Simulation summary

According to LAK on r2SCAN geometries, an O atom (bonded to 1 In and 2 Ga; to 1 In, 2 Ga and 1 Zn without the defect; 3.42 Å from the defect) at an O vacancy (charge 0; the missing O was bonded to 2 In and 1 Ga; nearest metals Ga at 1.2 Å, In at 1.8 Å, In at 2.6 Å, Ga at 3.3 Å and Zn at 3.6 Å) in a-InGaZnO<sub>4</sub> at a low density of 5.53 g/cm³ (remark: such values missed their lab check; a learned potential made the glass) has a C_Q(¹⁷O) of 5.46 MHz.

According to r²SCAN, an O atom (bonded to 3 In and 1 Zn; 2.97 Å from the defect) at an O vacancy holding one H (charge -1; as H on metal; the missing O was bonded to 1 In, 1 Ga and 1 Zn; nearest metals Ga at 1.4 Å, In at 1.8 Å, Zn at 2.2 Å, In at 3.2 Å and Zn at 3.3 Å) in non-crystalline In–Ga–Zn oxide with [In]:[Ga]:[Zn] = 4:2:3 (remark: such values missed their lab check; a learned potential made the glass; it may ionize in a larger cell; metals trap two of the electrons, and in HSE06 such forms are almost never as stable as charge +1) has a C_Q(¹⁷O) of 1.51 MHz and an EFG tensor asymmetry of 0.12.